| Compound | Case | Functional | Remark | Result |
|---|---|---|---|---|
| a-InGaZnO (In:Ga:Zn = 3:1:1) | In atom (bonded to 5 O at 2.08 to 2.16 Å), pristine structure from quench run 8 | r²SCAN | such values missed their lab check, which had only other elements; a learned potential made the glass | ¹¹⁵In NMR quadrupolar coupling parameter C_Q 208 MHz; ηQ 0.50 |
| reaction Ir(hfac)(CO)2* → Ir(CF3C(O)CC(CF3)O)(CO)2* + H* on Ir(111) precovered with 4.3 C2H5 per nm² | 1.61 nm² cell, hfac: hexafluoroacetylacetonate | harmonic transition-state theory on rev-vdW-DF2 | this method missed its lab check on clean surfaces' barriers; the barrier may be too high, as the path starts above the reactants' lowest state; may be too fast, as any rise to the separated fragments isn't counted | base-10 logarithm of the forward reaction rate constant in s⁻¹ at 200 °C -1.8; base-10 logarithm of the forward reaction rate constant in s⁻¹ at 300 °C 0.8; base-10 logarithm of the forward reaction rate constant in s⁻¹ at 400 °C 2.6 |